{"compound": "ZnAgMg", "space_group": "I4mm, tetragonal", "system": "on the lattice of MgRhZn", "method": "PBEsol", "resistivity at 300 K [μΩ cm]": 5}
{"compound": "Sn2InAg", "space_group": "P4/mmm, tetragonal", "system": "+4.5% shear strain between [100] and [001]", "method": "PBEsol", "density of states within about 0.2 eV of the Fermi level [states/eV per atom]": 0.381, "mean Fermi velocity [10⁵ m/s]": 9.487, "shear stress [GPa]": 0.333}